{"formula": "gaseous AlI", "case": "name: aluminium monoiodide", "xc": "ωB97M-V without VV10//ωB97X-D3(BJ)", "remark": "not checked against measurements", "static isotropic electronic polarizability α_iso [Å3]": 11.3}
{"formula": "bare Ir(111)", "case": "surface Ir atom (bonded to 9 Ir, and to W of the adsorbate; level with the adsorbate-free surface's top heavy atom) beside reacted WCl6 (split into Cl5W (on Ir) and Cl (on Ir)), coverage 0.98 per nm²", "xc": "PBEsol ΔSCF on r²SCAN+rVV10 geometries", "remark": "its lab check passed, but had no case like this; other products may be lower", "binding energy E_b of the iridium 4f7/2 level with respect to the Fermi energy after calibration to one experimental line [eV]": 60.55, "Ir 4f7/2 core-level shift with respect to the substrate line [eV]": -0.26}
{"formula": "bare ruthenium(0001)", "case": "reaction Ru(tmm)(CO)3 → C7H5O3Ru* + H* (by C-H scission; Ru(tmm)(CO)3 = tricarbonyl(trimethylenemethane)ruthenium) at a full inhibitor layer of (dimethylamino)trimethylsilane (bound by SiMe3(NMe2) → SiC5H14N* + ½ H2; 1.9 per nm²), 1.57 nm² cell, gas at 10 Pa", "xc": "transition-state theory on rev-vdW-DF2//r²SCAN+rVV10", "remark": "not checked against measurements; from a constrained structure, not a true saddle; the inhibitors move aside, over an unknown barrier; the rate leaves out the wait in a deeper state, so may be far too fast; the top may be a constrained point on the way into the layer; with estimated vibrations", "log10 of the site-normalized net reaction rate in s⁻¹ at 150 °C, with competing channels neglected": -16.6, "log10 of the site-normalized net reaction rate in s⁻¹ at 250 °C, with competing channels neglected": -13.7, "log10 of the site-normalized net reaction rate in s⁻¹ at 350 °C, with competing channels neglected": -11.7}
{"formula": "bimolecular oxidative-addition reaction between Pt(CH₃)₂(g) and HI(g) producing PtH(CH₃)₂I(g)", "xc": "ωB97M-V//ωB97X-D3(BJ)", "remark": "this method missed its lab check on transition metals' reaction enthalpies", "molar reaction enthalpy Δ_rH at T = 298 K [kJ mol⁻¹]": -122.7, "reaction Gibbs free energy (T = 100 °C, p = 1 bar) [kJ mol⁻¹]": -72.0, "reaction Gibbs free energy (T = 200 °C, p = 1 bar) [kJ mol⁻¹]": -57.8, "reaction Gibbs free energy (T = 300 °C, p = 1 bar) [kJ mol⁻¹]": -43.6, "reaction Gibbs free energy (T = 400 °C, p = 1 bar) [kJ mol⁻¹]": -29.4}
{"formula": "amorphous In-Ga oxide (In:Ga = 1:5)", "case": "Ga atom (neighbours O at 1.89, 1.90, 1.93 and 2.20 Å; H at 1.55 Å; nearest metal Ga at 2.69 Å; 1.55 Å from the defect) at an O vacancy holding one H (charge -1; as H on metal; the missing O was bonded to 3 Ga; nearest metals Ga at 2.1 Å, Ga at 2.2 Å, Ga at 2.3 Å, Ga at 3.1 Å and Ga at 3.7 Å)", "xc": "LAK ΔSCF on r²SCAN geometries", "remark": "not checked against measurements; a learned potential made the glass; metals trap two of the electrons, and in HSE06 such forms are almost never as stable as charge +1; includes a lasting rearrangement of the glass; without the cell's charged background, about 0.2 eV higher per unit of positive charge", "Ga 2p chemical shift in binding energy, referenced to the average of all Ga sites in the defect-free film [eV]": -0.17}
{"formula": "P21/c monoclinic phase of HfO₂ with C dopants occupying 6.25% of cation sites", "case": "stress-free, one quasi-random Hf30C2O64 cell", "xc": "DFT (LDA)", "remark": "not checked against measurements", "calculated bandgap (counting any defect levels) [eV]": 3.94}
{"formula": "TiI₄ on the bare copper (111) surface", "case": "coverage 1.14 per nm², intact", "xc": "r²SCAN+rVV10", "remark": "this method missed its lab check", "adsorption energy, negative when adsorption is favourable [eV]": -3.12}
{"formula": "amorphous Ga2O3", "case": "Ga atom (bonded to 4 O; to 5 O without the defect; 2.30 Å from the defect) at an O vacancy (charge 0; the missing O was bonded to 3 Ga; nearest metals Ga at 1.4 Å, Ga at 1.5 Å, Ga at 2.3 Å, Ga at 3.2 Å and Ga at 3.6 Å)", "xc": "DFT-r2SCAN", "remark": "such values missed their lab check; a learned potential made the glass", "⁷¹Ga C_Q [MHz]": -25.5, "asymmetry η_Q of the quadrupole coupling tensor": 0.79}
{"formula": "vapor-phase ligand metathesis of TiF₄ with AlH₃ giving TiHF₃ and AlH₂F", "xc": "transition-state theory with Eckart tunneling on PBE0-D3(BJ)//ωB97X-D3(BJ)", "remark": "not checked against measurements; in ωB97M-V at 300 °C it's limited by collisions, so only an upper bound; overstated, as the saddle lies below the reactants", "base-10 logarithm of the limiting high-pressure rate constant k_∞ in cm³ molecule⁻¹ s⁻¹ at 100 °C": -10.0, "base-10 logarithm of the limiting high-pressure rate constant k_∞ in cm³ molecule⁻¹ s⁻¹ at 200 °C": -9.7, "base-10 logarithm of the limiting high-pressure rate constant k_∞ in cm³ molecule⁻¹ s⁻¹ at 300 °C": -9.5, "base-10 logarithm of the limiting high-pressure rate constant k_∞ in cm³ molecule⁻¹ s⁻¹ at 400 °C": -9.5}
{"formula": "α-quartz SiO2", "sg": "P3221", "case": "Al on Si's site next to As on Si's site, charge -1, spin 1/2, about C1 symmetry, nucleus: O with 1 As at 1.69 Å and 1 Al at 1.75 Å, 1.69 Å from the atom with the most spin", "xc": "r²SCAN on HSE06 geometries", "remark": "this charge is never the stable one; in a test radical the isotropic part was over 25% off the all-electron value", "¹⁷O hyperfine coupling (A_xx + A_yy + A_zz)/3 [MHz]": -20.5, "electron–nuclear dipolar coupling constant T for ¹⁷O (A∥ = A_iso + 2T) [MHz]": -11.7}
{"formula": "hexafluorobutadiene adsorbed on hydroxylated wurtzite ZnO(10-10), with 3.0 terminal OH, 3.0 bridging OH and 3.0 H2O per nm²", "case": "coverage 0.75 per nm², reacted: C4HOF6 (with OH from the surface, on Zn)", "xc": "ωB97M-V//r²SCAN+rVV10", "remark": "not checked against measurements; other products may be lower", "E_ads for reactive adsorption from the gas phase (negative if exothermic) [eV]": -1.29}
{"formula": "V_O in a-In₂O₃", "case": "180-atom sample no. 5, Fermi level at the conduction band minimum, against ½O2", "xc": "HSE06 (relaxed in HSE06)", "remark": "a learned potential made the glass; not checked against measurements", "sum of the lowest formation energy and the long-range migration barrier, charge +2 [eV]": 2.01}
{"formula": "amorphous Al₂O₃ with 7.2 OH/nm²", "case": "bis(dimethylamino)dimethylsilane adsorbed, 1.11 nm² cell, gas at 10 Pa", "xc": "transition-state theory on HSE06-D3(BJ)//r²SCAN+rVV10", "remark": "not checked against measurements; one patch of a glass that a learned potential made; the slab has a lower form", "log10 of the equilibrium fractional coverage by the intact molecule at 250 °C, ignoring reactions": -4.7}
{"formula": "N–Pt pair (neutral atoms, isolated)", "case": "lowest electronic state found, head-on collision, by centre-of-mass energy", "xc": "scalar-relativistic r²SCAN", "remark": "not checked against measurements; lacks spin-orbit coupling, which matters here", "distance of closest approach r_0 at E = 1 eV [Å]": 1.345, "distance of closest approach r_0 at E = 3 eV [Å]": 1.304, "distance of closest approach r_0 at E = 10 eV [Å]": 1.206, "distance of closest approach r_0 at E = 30 eV [Å]": 1.061, "distance of closest approach r_0 at E = 100 eV [Å]": 0.860}
{"formula": "added hydrogen atom in amorphous TiSi", "case": "in one cell, at the most stable site, with nearby atoms Ti 1.86, Ti 1.86, Ti 1.90, Ti 1.91 Å away", "xc": "DFT-r2SCAN", "remark": "a learned potential made the glass", "Bader charge Q_B of hydrogen [e]": -0.69, "estimated hydrogen partial volume v_H [Å3]": 1.3, "maximum host-atom displacement d_max (found for titanium) [Å]": 0.19}
{"formula": "CuAu-I ordered InGaAs2", "sg": "P-4m2", "case": "P migration by the interstitial mechanism, an ordered alloy, path: the lowest for long-range travel within one plane, charge +1", "xc": "DFT-HSE06", "remark": "a rival form or path lies close; not checked against measurements", "lowest principal value of the elastic dipole difference, saddle point minus orientation-averaged ground state (positive = expansive) [eV]": -5.2, "intermediate principal value of the saddle-point elastic dipole tensor relative to the orientation-averaged ground state (positive = expansive) [eV]": -2.0, "max. principal value of the migration dipole tensor, transition state minus orientational average of the ground state (> 0 for expansion) [eV]": 2.7}